First-principles data

formula & symmetry & system & functional & remark & work function [eV] \\
\hline
V5MnRu4 & P4/mmm & (101) surface, 11.5 Å film & HSE12s & - & 3.76 \\
CoPd2 & C2/m & (001) surface, 5.9 Å film & DFT-HSE06 & - & 4.46 \\
Ge5Si3C2 & Imm2 & (100) surface, 7.2 Å film & DFT-PBEsol & - & 4.55 \\
Nb8Au & I4/mmm & (101) surface, 12.7 Å film & MS1 & - & 3.57 \\
RbCuF$_{3}$ & - & film, in (100) orientation,, about 12 Å thick & DFT-r2SCAN & - & 6.06 \\
HfPd$_{2}$Cu & - & film, in (100) orientation,, about 8 Å thick ({110} on the underlying tetragonal axes), with Au for the outermost Cu & vdW-DF-cx & - & 4.56 \\
(100) tetragonal CaNi$_{4}$Sb$_{2}$ surface & P4$_{2}$/mnm, No. 136 & 11.3 Å film & rMS-RPBEl & - & 3.66 \\
(100) monoclinic Mo$_{2}$Sb$_{3}$ surface & C2/m, No. 12 & 11.8 Å film & DFT-HSE06 & - & 4.98 \\
V3Mo2Rh & P4/mmm & (110) surface, 4.3 Å film & HSE12 & doubtful & 4.46 \\
SrCd2 & - & (110) film, about 11 Å thick, with Ag for the outermost Cd & WC & - & 3.16 \\
(001) monoclinic Zr$_{3}$Cu$_{4}$Al$_{2}$ surface & C2/m, No. 12 & 14.1 Å film & DFT-r2SCAN & - & 3.95 \\
monoclinic TaSn$_{2}$S$_{4}$Se$_{2}$ & C2/m, No. 12 & 2D slab, 2 layers & mBEEF & - & 5.67 \\
(100) tetragonal AgCu surface & P4/nmm, No. 129 & 7.1 Å film & vdW-DF-C09 & - & 4.12 \\
monoclinic HfTa$_{2}$SnSe$_{8}$ & P2/m, No. 10 & 2D slab, 2 layers & DFT (LDA) & - & 5.47 \\
(110) tetragonal TiV$_{2}$ surface & I4/mmm, No. 139 & 10.7 Å film & r²SCAN+D3(BJ)-ATM & - & 4.69 \\
(100) tetragonal ScNi$_{2}$Ge$_{2}$ surface & I4/mmm, No. 139 & 3.9 Å film & DFT-HSE06 & doubtful & 4.42 \\